DFT results

1. Fe1 P1 Sc1 (P$\bar{6}$2m): DFT-r2SCAN field gradient Vzz (Sc) 0.68 ×10²¹ V/m², field gradient's asymmetry (Sc) 0.69, quadrupole coupling size (Sc) 3.60 MHz, highest NQR line (Sc) 0.733 MHz, field gradient Vzz (Fe) -2.98 ×10²¹ V/m², field gradient's asymmetry (Fe) 0.43
2. Ca2 Ga3 Pt4 (Cmce): DFT-r2SCAN calculated band gap with spin-orbit coupling 0.00 eV
3. MgZn3S4 (Pm): r²SCAN + SOC valence split off energy 0.060 eV, valence spin splitting 0.00 meV, conduction spin splitting 0.00 meV
4. F4 O2 Rb2 Re1 (Cmc2$_1$): r²SCAN shifted to the HSE06 gap calculated onset above band gap 0.00 eV, onset of direct absorption at 10 per μm 6.02 eV, direct absorption at 589 nm 0.00 per μm, efficiency of an ideal solar cell 0.5 μm thick by direct absorption 6.2 %
5. MgHfAu2 (P4/mmm): DFT-r2SCAN resistivity times mean free path along worst axis 12.1 ×10⁻¹⁶ Ω m², spin polarisation of current -2 %
6. Hf2 Mg1 N4 Sc1 (Imma): DFT-r2SCAN resistivity times mean free path along worst axis 19.1 ×10⁻¹⁶ Ω m²
7. K2 Pb1 Pu1 Te4 (P2/m): r²SCAN+rVV10 net moment 0.0 μB/atom
8. Ag1 Cu1 N2 Sr4 (Amm2): DFT-HSE06 calculated band gap 0.0 eV